interstitial H atom near the interface of a GeO2 layer on Ge(001), amorphous GeO2 layer, 0.3 Å away from interface 2, bonded to 1 oxygen atom(s) when the charge is +1 and 1 when it is -1; r2SCAN (remark: one site in one model; one charge is only metastable; includes a wider rearrangement of the stack; the H stays a proton, with its electrons on the stack's own atoms; the same calculation in HSE06 missed its lab check); (+1/-1) charge transition level above the Ge VBM 0.39 eV